CuRbTe (P4/nmm, no. 129), (001)-plane biaxial strain: +1%, cell clamped out of plane by PBE+SOC => computed band gap 0.37 eV
cubic strontium stannate (Pm-3m, no. 221) by GGA-PBEsol (remark: doubtful) => computed band gap 1.30 eV; vs experimental value: SrSnO3 (perovskite, Pnma): optical gap 4.06 eV